Simulation summary

At the ωB97M-V//PBE0-D3(BJ) level, the gas-phase reaction Ge(OMe)2 → Ge(OMe) + OMe (remark: not checked against measurements) shows a bond dissociation enthalpy, ΔH_298 of 379.6 kJ/mol, a free energy change ΔG for the reaction at 298 K, 1 bar of 331 kJ/mol, a free energy change ΔG for the reaction at 500 K, 1 bar of 297 kJ/mol and a free energy change ΔG for the reaction at 700 K, 1 bar of 263 kJ/mol.

According to DFT (r2SCAN), an O atom (of a hydroxyl; neighbours Zn at 1.96 Å (which has 4 O), Zn at 2.10 Å (5 O), Zn at 2.13 Å (4 O); H at 0.981 Å; 0.98 Å from the defect) at interstitial H (charge +1; as a hydroxyl; nearest metals Zn at 2.5 Å, Zn at 2.5 Å, Zn at 2.6 Å, Zn at 2.6 Å and Zn at 2.6 Å) in amorphous In-Zn-O with In:Zn = 1:3 (remark: such values missed their lab check; a learned potential made the glass; includes a lasting rearrangement of the glass) has a ¹⁷O quadrupolar coupling constant C_Q of -5.90 MHz and an EFG tensor asymmetry of 0.37.

At the DFT-LDA level, layered hexagonal (held flat) AlN with Zn on 4.17% of the cation sites and Si on 4.17% of the cation sites (stress-free, one quasi-random Al44Zn2Si2N48 cell) (remark: not checked against measurements) shows an a of 3.272 Å and a lattice constant c of 4.123 Å.

According to DFT (r2SCAN), an isolated La atom dissolved in a-SiOₓ of composition x = 1.5 (in the +1 charge state, mean over the most stable site of each cell) (remark: the glass is a bond-switching model) has a N↑ − N↓ of 0 μ_B.

According to r2SCAN+rVV10, an unsupported 2-cation-layer ZrO2 (111) slab cleaved from the centrosymmetric orthorhombic Pbcn phase (clean slab, indexed to a 5.0 × 5.6 × 5.2 Å bulk cell) (remark: not checked against measurements; the Pbcn crystal isn't quite a minimum; it may have no barrier to the lower form; only metastable; the k-mesh can miss a band edge) has an electron affinity from the bulk CBM, averaged over both surfaces of 2.14 eV.

According to HSE06 on r2SCAN geometries, an In atom (neighbours O at 2.13, 2.15, 2.18, 2.18, 2.22 and 2.24 Å; nearest metal Zn at 2.97 Å; 2.58 Å from the defect) at interstitial H (charge 0; as H on metal; nearest metals Zn at 1.7 Å, Zn at 2.2 Å, Zn at 2.6 Å, In at 2.6 Å and Zn at 2.6 Å) in amorphous In-Zn oxide (In:Zn = 1:5) (remark: a learned potential made the glass; this form is never the stable one in HSE06) has a site-projected s spin magnetisation (PAW sphere) of -0.003 electrons, a l = 1 projected spin population in the atom's PAW augmentation sphere of -0.003 electrons and a n_d↑ − n_d↓ in the atom's PAW sphere of -0.001 electrons.

According to r2SCAN+rVV10, bis(N,N'-diisopropylacetamidinato)iron adsorbed on bare Cu(111) (0.67 intact molecules per nm²) (remark: partly dissociated, with a bond stretched by over 18%) has a sum of the net atomic Bader charges over the adsorbate of -0.07 e, a ΔΦ of -1.44 eV and an absolute Hirshfeld spin moment of the adsorbate of 3.81 μ_B.

According to DFT (r2SCAN), antipolar orthorhombic (Pbca) HfO2 with Al on 12.5% of the cation sites and Ta on 12.5% of the cation sites (stress-free, one quasi-random Hf24Al4Ta4O64 cell) (remark: not checked against measurements) has a smallest pseudocubic lattice constant of 4.945 Å, an intermediate pseudocubic lattice parameter of 5.020 Å and a length of the longest pseudocubic cell edge of 5.169 Å.